cubic Ca3Cl3P, (001) in-plane biaxial strain of -1.5% by DFT-PBEsol → E_strained − E_unstrained 4.649 meV atom⁻¹, average of the two in-plane principal stresses (tension taken as positive) -1.881 GPa